At the GFN1-xTB (tight binding) level, SnSi2Ge3C6 (space group Cm) shows a me* of 0.41 mₑ.
According to PBE, Al2InGaO6 (space group R3) has a me* of 0.29 mₑ.
At the r2SCAN level, MgCd4HgS6 (space group Cm) shows a me* of 0.16 mₑ.
According to PBEsol, KNa3Te2O6 (space group P-3) has a me* of 1.54 mₑ.
At the PBE+D3(BJ) level, RbKH2 (space group R-3m) (remark: doubtful) shows a me* of 0.50 mₑ.
At the PBEsol level, Ca3S2Se (space group P-6m2) shows a me* of 0.57 mₑ.
According to r2SCAN+rVV10, H2CrO2 (space group Cmc21) (remark: not the ground state) has a me* of 0.59 mₑ.
At the PBE level, MgZnSi2P4 (space group P21) shows a me* of 0.30 mₑ.
At the SCAN level, Hg3BiSbS2Cl8 (space group Cm) shows a me* of 1.53 mₑ.
According to rev-vdW-DF2, Pb4SSeTe2 (space group Pmm2) has a me* of 0.14 mₑ.
At the PBE+D3 level, Bi4SeS4Te (space group Cm) shows a me* of 0.19 mₑ.
At the r2SCAN level, LiCaH3 (space group Pm-3m) shows a me* of 0.48 mₑ.